Calculated properties

When the O recoil in HfO2 (192-atom monoclinic baddeleyite cell at 0 K, a < b < c setting, β = 99°, one event with 22.6 eV transferred to an atom bound to 3 Hf, knocked approximately 3° away from [010] and 40° away from a bonded neighbour, with the O atom 2.5 Å ahead lying 1.2 Å off the initial line of flight) is calculated with r²SCAN molecular dynamics, the instantaneous KE of the primary recoil (t = 27.69 fs) is 2.71 eV, the instantaneous KE of the primary recoil (t = 41.2 fs) is 1.48 eV, the instantaneous KE of the primary recoil (t = 63.52 fs) is 0.36 eV, the instantaneous KE of the primary recoil (t = 95.12 fs) is 1.19 eV, the instantaneous KE of the primary recoil (t = 138.59 fs) is 0.24 eV and the instantaneous KE of the primary recoil (t = 209.28 fs) is 0.36 eV.

When the Sb recoil in Sb2Te3 (tetradymite structure, PKA bonded to 6 Te, 140-atom supercell at 0 K, r2SCAN+rVV10 lattice constants, recoil direction [-0.07 1 -0.93 -0.04], 44° off the nearest bond direction, impact parameter 2.0 Å to the Sb atom 3.8 Å ahead, single trajectory at a PKA energy of 9.95 eV) is calculated with r²SCAN molecular dynamics, the instantaneous KE of the primary recoil (t = 863.26 fs) is 0.02 eV.

We ran r²SCAN molecular dynamics on a recoiling Ga atom in GaSb (F-43m) (bonded to 4 Sb, 144-atom cell at 0 K, kicked about 3° off [100], 53° from pointing at a bonded neighbour, on a line that passes 2.0 Å from the Sb atom 4.7 Å ahead, one trajectory after a recoil of 13.1 eV) and found that its instantaneous KE of the primary recoil (t = 6.76 fs) is 12.48 eV, its instantaneous KE of the primary recoil (t = 8.67 fs) is 12.12 eV, its instantaneous KE of the primary recoil (t = 12.59 fs) is 11.23 eV, its instantaneous KE of the primary recoil (t = 18.79 fs) is 9.79 eV, its instantaneous KE of the primary recoil (t = 25.42 fs) is 8.64 eV and its instantaneous KE of the primary recoil (t = 39.62 fs) is 7.81 eV.

When a recoiling Ga atom in GaP (F-43m) (bonded to 4 P, 144-atom cell at 0 K, kicked about 3° off [100], 53° from pointing at a bonded neighbour, on a line that passes 1.8 Å from the P atom 4.2 Å ahead, one trajectory after a recoil of 18.8 eV) is calculated with r²SCAN molecular dynamics, the instantaneous KE of the primary recoil (t = 654.04 fs) is 0.03 eV.